Computed values

tetragonal MoMn2Pt (P4/mmm) | PBEsol | elastic constant C12: 211.9 GPa | elastic constant C13: 203.9 GPa | elastic constant C33: 386.2 GPa | elastic constant C44: 204.3 GPa | largest spin moment on one atom: 1.219 μB | Poisson's ratio (Hill average): 0.268